DFT results

TASK on r²SCAN geometries predicts that orthorhombic Pmc2₁ MgZnO₂ with Nb at 1.3×10²¹ cm⁻³ on 6.25% of Zn sites (ordered alloy, periodic array of neutral dopants, at the undoped r2SCAN lattice, no spin-orbit coupling) (remark: not checked against measurements) has a centroid of the minority-spin Nb d resonance in the conduction band, measured from the valence band maximum of 6.46 eV, a lower edge of the minority-spin Nb d resonance in the conduction band relative to the valence band maximum of 6.16 eV, a top of the spin-minority Nb d states lying in the conduction band relative to the valence band maximum of 7.57 eV, an occupied fraction of the Nb d-derived minority-spin level inside the conduction band of 0.0 % and a percentage of the minority-spin Nb d level in the conduction band residing on the Nb atom of 62 %.